At the r²SCAN level, a tetragonal Y5Bi4S(001) slab in I4/m (6.1 Å thick layer) (remark: doubtful) shows a density of states N(E) averaged over approximately E_F ± 0.2 eV of 0.334 states/eV per atom.
According to r²SCAN, tetragonal Y5PtZn4 in P4/mmm has a density of states N(E) averaged over approximately E_F ± 0.2 eV of 0.753 states/eV per atom.
According to HSE06, the (110) surface of NiAu4Ag in P4/mmm (8.1 Å film) has a density of states N(E) averaged over approximately E_F ± 0.2 eV of 0.317 states/eV per atom.
At the BEEF-vdW level, a hexagonal Nb4B2SnGe(11-20) slab in P-6m2 (8.2 Å thick layer) shows a density of states N(E) averaged over approximately E_F ± 0.2 eV of 0.503 states/eV per atom.
At the BEEF-vdW level, TiCo2P2 in P-3m1 shows a density of states N(E) averaged over approximately E_F ± 0.2 eV of 0.749 states/eV per atom.
At the rMS-RPBEl level, VWGeSi3 in P4mm shows a density of states N(E) averaged over approximately E_F ± 0.2 eV of 0.322 states/eV per atom.
According to vdW-DF2, an orthorhombic TiGe(001) slab in Cmcm (16.5 Å thick layer) has a density of states N(E) averaged over approximately E_F ± 0.2 eV of 0.590 states/eV per atom.
According to vdW-DF3-opt1, the (101) surface of La5Ag4Sn in P4/mmm (14.6 Å film) has a density of states N(E) averaged over approximately E_F ± 0.2 eV of 1.025 states/eV per atom.
According to HISS, an orthorhombic Ti2VSi3(010) slab in Amm2 (7.5 Å thick layer) has a density of states N(E) averaged over approximately E_F ± 0.2 eV of 0.407 states/eV per atom.
According to LDA, a tetragonal ScNbGe(001) slab in P4/nmm (7.4 Å thick layer) has a density of states N(E) averaged over approximately E_F ± 0.2 eV of 1.034 states/eV per atom.
At the LDA level, the (100) surface of BaNiRuGe2 in I-4m2 (8.1 Å film) shows a density of states N(E) averaged over approximately E_F ± 0.2 eV of 0.591 states/eV per atom.
At the PBEsol level, monoclinic YNiZn3 in P21/m shows a density of states N(E) averaged over approximately E_F ± 0.2 eV of 0.641 states/eV per atom.
At the PBEsol level, a trigonal VHfNbC3(11-20) slab in P3m1 (9.4 Å thick layer) shows a density of states N(E) averaged over approximately E_F ± 0.2 eV of 0.456 states/eV per atom.
According to SOGGA, a (10-10) surface slab of MgY3N (roughly 8 Å in thickness, corresponding to a {211} face of the cubic parent) has a density of states N(E) averaged over approximately E_F ± 0.2 eV of 0.974 states/eV per atom.
According to PBEsol, an orthorhombic ZrRh8Sb2(001) slab in Immm (12.1 Å thick layer) has a density of states N(E) averaged over approximately E_F ± 0.2 eV of 1.062 states/eV per atom.
According to r²SCAN, Sc3Pd2Al3Si in P-62m has a density of states N(E) averaged over approximately E_F ± 0.2 eV of 0.373 states/eV per atom.
According to r2SCAN+rVV10, an orthorhombic CaMgNi2In4(010) slab in Amm2 (10.5 Å thick layer) (remark: doubtful) has a density of states N(E) averaged over approximately E_F ± 0.2 eV of 0.501 states/eV per atom.
According to PBEsol, an orthorhombic YGa4(100) slab in Imma (8.8 Å thick layer) (remark: doubtful) has a density of states N(E) averaged over approximately E_F ± 0.2 eV of 0.402 states/eV per atom.
At the HSE06 level, a cubic TaNi2Al(110) slab in Fm-3m (6.3 Å thick layer) shows a density of states N(E) averaged over approximately E_F ± 0.2 eV of 0.549 states/eV per atom.
According to r²SCAN, a (100) surface slab of CaAu2Si2 (roughly 11 angstroms thick) has a density of states N(E) averaged over approximately E_F ± 0.2 eV of 0.371 states/eV per atom.
According to HISS, a (0001) film of Au3Sb2 (about 8 Å thick) has a density of states N(E) averaged over approximately E_F ± 0.2 eV of 0.387 states/eV per atom.
According to HSEsol, cubic uranium trisilicide in Pm-3m has a density of states N(E) averaged over approximately E_F ± 0.2 eV of 0.501 states/eV per atom and a ⟨v_F⟩ of 5.837 10⁵ m/s.
According to LDA, the (10-10) surface of Sc2GeSe in R-3m (6.6 Å film) has a density of states N(E) averaged over approximately E_F ± 0.2 eV of 0.665 states/eV per atom.
At the optB88-vdW level, a tetragonal LaIr4Ge6(001) slab in I-42m (4.5 Å thick layer) shows a density of states N(E) averaged over approximately E_F ± 0.2 eV of 0.482 states/eV per atom.
At the optPBE-vdW level, an orthorhombic YPd2Ga(001) slab in Pnma (8.3 Å thick layer) shows a density of states N(E) averaged over approximately E_F ± 0.2 eV of 0.520 states/eV per atom.
At the r²SCAN level, a trigonal ZrNbMn4(10-10) slab in P-3m1 (4.2 Å thick layer) shows a density of states N(E) averaged over approximately E_F ± 0.2 eV of 0.918 states/eV per atom, a degree of spin polarisation around E_F of -4.15 % and a maximum local spin moment of 4.051 μ_B.
According to HSE06, a rhombohedral SrRhZnIn(11-20) slab in R3m (4.4 Å thick layer) has a density of states N(E) averaged over approximately E_F ± 0.2 eV of 0.503 states/eV per atom.
At the PBEsol level, a tetragonal La3Cu2(101) slab in I4/mmm (3.6 Å thick layer) shows a density of states N(E) averaged over approximately E_F ± 0.2 eV of 1.805 states/eV per atom.
At the r²SCAN level, a (001) surface slab of PtPd3Ag2 (approximately 8 Å thick, indexed in the ordered unit cell, with Cu on the outermost Ag sites) shows a density of states N(E) averaged over approximately E_F ± 0.2 eV of 1.125 states/eV per atom.
At the HSE06 level, a two-dimensional (2D) nanosheet of rhombohedral Sn2Te3 in R-3m (1L) (remark: doubtful) shows a density of states N(E) averaged over approximately E_F ± 0.2 eV of 0.412 states/eV per atom.
According to HSEsol, a monoclinic Au2Ag7Ga2(010) slab in C2/m (12.0 Å thick layer) has a density of states N(E) averaged over approximately E_F ± 0.2 eV of 0.292 states/eV per atom.
At the HSE06 level, a rhombohedral Sc4Ir3(0001) slab in R-3m (14.6 Å thick layer) shows a density of states N(E) averaged over approximately E_F ± 0.2 eV of 0.547 states/eV per atom.